At the r2SCAN meta-GGA level, BaSrPd2P2 [P-3m1] shows a wavelength (dip in reflectance) of 530 nm and a reflectance (dip in reflectance) of 35 %.

According to r²SCAN shifted to the HSE06 gap, CaGeF$_6$ [P312] has a refractive index at 589 nm (across c) of 1.41 and a refractive index at 589 nm (along c) of 1.42.